Simulation summary

| Compound | Case | Method | Ta-C distance (bond that the reaction breaks) [Å] | Ta-C Mayer bond order (bond that the reaction breaks) | B-H distance (bond that the reaction breaks) [Å] | B-H Mayer bond order (bond that the reaction breaks) | Ta-H distance (bond that the reaction forms) [Å] | Ta-H Mayer bond order (bond that the reaction forms) |
|---|---|---|---|---|---|---|---|---|
| transition state for the gas-phase ligand-exchange reaction TaH(CH$_{3}$)$_{2}$Cl$_{2}$ + BH$_{3}$ → TaH$_{2}$(CH$_{3}$)Cl$_{2}$ + BH$_{2}$CH$_{3}$ | singlet path, step 2 of 2 | ωB97X-D3(BJ) | 2.48 | 0.36 | 1.27 | 0.62 | 2.01 | 0.33 |